First-principles data

Within DFT (r2SCAN), Na_Ga in zinc-blende gallium monophosphide (F-43m) (in the q = -2 charge state) is found to have an on-site force constant of Na (in any direction) of 5.9 eV/Å².
Within hybrid DFT (HSE06), Na_i in cubic boron monoarsenide (in the q = +1 charge state) is found to have an on-site force constant of Na (in any direction) of 16.3 eV/Å².
Within DFT-PBEsol, Na_In in bixbyite indium sesquioxide (Ia-3) (In site with C2 symmetry, neutral charge state) is found to have an on-site force constant of Na (softest direction) of 5.0 eV/Å², an on-site force constant of Na (intermediate direction) of 6.6 eV/Å² and an on-site force constant of Na (stiffest direction) of 7.4 eV/Å².
Within DFT (r2SCAN), Na_Ga in corundum-type gallia (in the q = -2 charge state) is found to have an on-site force constant of Na (softest direction) of 7.6 eV/Å², an on-site force constant of Na (intermediate direction) of 11.1 eV/Å² and an on-site force constant of Na (stiffest direction) of 11.1 eV/Å².